Calculated properties

Calculations on Ta3Nb3Rh2 in Pmm2 with r²SCAN yield an abs. cross section per particle volume (small sphere in water, 400–700 nm) of 9.3 μm²/μm³ and an abs. cross section per particle volume (small sphere in water, 700–1350 nm) of 2.8 μm²/μm³. With r²SCAN, we obtain for Ta4W3Ru in Pmmm an abs. cross section per particle volume (small sphere in water, 400–700 nm) of 12 μm²/μm³ and an abs. cross section per particle volume (small sphere in water, 700–1350 nm) of 4.2 μm²/μm³. With r²SCAN, we obtain for CoIrRuTa in Pmmm an abs. cross section per particle volume (small sphere in water, 400–700 nm) of 7.2 μm²/μm³ and an abs. cross section per particle volume (small sphere in water, 700–1350 nm) of 3.9 μm²/μm³. With r²SCAN, we obtain for Co2CrMn5 in I4/mmm an abs. cross section per particle volume (small sphere in water, 400–700 nm) of 9.8 μm²/μm³ and an abs. cross section per particle volume (small sphere in water, 700–1350 nm) of 3.7 μm²/μm³. With r2SCAN+rVV10, we obtain for NbTe3 in Cmcm an abs. cross section per particle volume (small sphere in water, 400–700 nm) of 10 μm²/μm³ and an abs. cross section per particle volume (small sphere in water, 700–1350 nm) of 5.3 μm²/μm³. Calculations on As3Ni2Ti4 in Amm2 with r²SCAN yield an abs. cross section per particle volume (small sphere in water, 400–700 nm) of 15 μm²/μm³ and an abs. cross section per particle volume (small sphere in water, 700–1350 nm) of 4.8 μm²/μm³. With r²SCAN, we obtain for YZn5Zr4 in P4/mmm an abs. cross section per particle volume (small sphere in water, 400–700 nm) of 14 μm²/μm³ and an abs. cross section per particle volume (small sphere in water, 700–1350 nm) of 4.5 μm²/μm³. Calculations on Sr2Au4Zn2Ga in I4/mmm with r²SCAN yield an abs. cross section per particle volume (small sphere in water, 400–700 nm) of 24 μm²/μm³ and an abs. cross section per particle volume (small sphere in water, 700–1350 nm) of 4.0 μm²/μm³.